{"compound": "Ti2ReB2", "space_group": "P4/mbm, no. 127", "method": "r²SCAN", "calculated energy band gap [eV]": 0.00}
{"compound": "Ce2YbUO6", "space_group": "P2_1/c, no. 14", "method": "r2SCAN+U", "ρ_calc [g/cm3]": 8.42, "E_hull (compound itself excluded from the hull) [meV/atom]": 64}
{"compound": "TbMg6", "space_group": "R-3m, no. 166", "system": "no spin", "method": "GGA-PBE", "G-modulus [GPa]": 15, "E [GPa]": 40}
{"compound": "RbOsO4", "space_group": "I41/a", "method": "r²SCAN", "heat of formation [eV per atom]": -1.40}